Calculated properties

Calculations on a slab cut parallel to the (11-20) plane of PbYbLi (around 10 angstroms thick, outermost lithium swapped out for sodium) with DFT (PBEsol) yield a work function of 3.07 eV. Calculations on the (010) surface plane of monoclinic HfSc5N6 (C2/m) (9.5 Å thick film) with DFT (PBEsol) yield a work function of 2.49 eV. With DFT (PBEsol), we obtain for the (110) surface plane of tetragonal ordered Hf0.5Zr2.5Ru2 (P4/mmm) (4.6 Å thick film) a work function of 3.97 eV. Calculations on the (100) surface plane of tetragonal NiTiMg (P4/nmm) (6.0 Å thick film) with TM yield a work function of 3.75 eV. Calculations on the (11-20) surface plane of trigonal Al6AgNiPt2 (P3m1) (8.4 Å thick film) with hybrid DFT (HSE06) yield a work function of 4.80 eV. Calculations on a slab cut parallel to the (0001) plane of Au2Pt3 (around 12 Å thick, {111} surface in the parent cubic setting) with vdW-DF3-opt2 yield a work function of 6.23 eV. Calculations on the (0001) surface plane of trigonal SnTe2 (P-3m1) (22.8 Å thick film) with hybrid DFT (HSE06) yield a work function of 5.12 eV. With rVV10, we obtain for a two-dimensional crystal of trigonal ZrCl (P-3m1) (1-layer) a work function of 4.68 eV. Calculations on the (0001) surface plane of hexagonal Pt3V (P6_3/mmc) (8.9 Å thick film) with DFT (PBEsol) yield a work function of 5.39 eV. With r²SCAN+SOC, we obtain for the (0001) surface plane of rhombohedral Pt6ScMg8 (R-3) (10.8 Å thick film) a work function of 3.32 eV. Calculations on a slab cut parallel to the (101) plane of ScY3Mg2 (approximately 14 Å in thickness, {301}-oriented in the parent tetragonal frame, lithium in place of the outermost magnesium) with DFT (r2SCAN) yield a work function of 3.09 eV. With DFT (r2SCAN), we obtain for the (001) surface plane of monoclinic Ni5Pt2 (C2/m) (5.7 Å thick film) a work function of 4.31 eV. With hybrid DFT (HSE06), we obtain for the (11-20) surface of MgSc2Au4In (R-3m) (4.7 Å film) a work function of 4.11 eV. Calculations on the (001) surface plane of triclinic Ag2Au8Cr (P-1) (15.1 Å thick film) with DFT (r2SCAN) (remark: not the ground state) yield a work function of 4.83 eV. With DFT (PBEsol), we obtain for the (110) surface of Y5Cu4Al (P4/mmm) (9.7 Å film) a work function of 3.34 eV. Calculations on a two-dimensional crystal of tetragonal Sn3MgO4 (I4mm) (N = 2 layers) with rev-vdW-DF2 (remark: doubtful) yield a work function of 2.75 eV.